Computed values

La3MgIn12 in P4/mmm
functional: r2SCAN
unscreened Drude plasma energy: 4.62 eV
smallest principal Drude plasma energy ħω_p: 3.46 eV
lowest plasmon energy: 11.70 eV
−ε$_1$/ε$_2$ at 633 nm: 0.94
solar absorptivity of the opaque material: 25 %
VLT (10 nm film): 18 %

Mg$_2$LaGe$_2$ in P4/mmm, no. 123
functional: r2SCAN
unscreened Drude plasma energy: 3.93 eV
smallest principal Drude plasma energy ħω_p: 3.27 eV
lowest plasmon energy: 13.78 eV
solar absorptivity of the opaque material: 47 %
VLT (10 nm film): 21 %
spectral width of the hyperbolic regime: 0.00 eV

AuCuPd$_3$ in C2/c, no. 15
functional: r2SCAN
unscreened Drude plasma energy: 4.96 eV
smallest principal Drude plasma energy ħω_p: 3.88 eV
−ε$_1$/ε$_2$ at 633 nm: 0.63
solar absorptivity of the opaque material: 32 %
VLT (10 nm film): 27 %
spectral width of the hyperbolic regime: 0.00 eV

NiFe$_{12}$Ge$_3$ in Pm$\bar{3}$m, no. 221
functional: r2SCAN
unscreened Drude plasma energy: 4.84 eV
lowest plasmon energy: 16.71 eV
solar absorptivity of the opaque material: 39 %
VLT (10 nm film): 20 %
average imaginary part of the interband relative permittivity (800–2500 nm): 28

Ru$_2$Ca$_2$Si$_2$C in C2/m, no. 12
functional: r2SCAN
unscreened Drude plasma energy: 3.60 eV
smallest principal Drude plasma energy ħω_p: 2.05 eV
lowest plasmon energy: 16.28 eV
solar absorptivity of the opaque material: 52 %
VLT (10 nm film): 31 %
spectral width of the hyperbolic regime: 0.00 eV

Ir$_2$NbTiCa in I$\bar{4}$m2, no. 119
functional: r2SCAN
unscreened Drude plasma energy: 3.35 eV
smallest principal Drude plasma energy ħω_p: 3.26 eV
lowest plasmon energy: 12.98 eV
solar absorptivity of the opaque material: 51 %
VLT (10 nm film): 32 %
spectral width of the hyperbolic regime: 0.00 eV

Al$_3$Mg$_2$Ge in R$\bar{3}$m, no. 166
functional: r2SCAN
unscreened Drude plasma energy: 7.71 eV
smallest principal Drude plasma energy ħω_p: 7.37 eV
lowest plasmon energy: 14.64 eV
−ε$_1$/ε$_2$ at 633 nm: 0.94
solar absorptivity of the opaque material: 19 %
VLT (10 nm film): 10 %

In$_4$Pd$_5$Sc in P4/mmm, no. 123
functional: r2SCAN
unscreened Drude plasma energy: 6.07 eV
smallest principal Drude plasma energy ħω_p: 5.15 eV
lowest plasmon energy: 11.60 eV
−ε$_1$/ε$_2$ at 633 nm: 0.41
solar absorptivity of the opaque material: 35 %
VLT (10 nm film): 39 %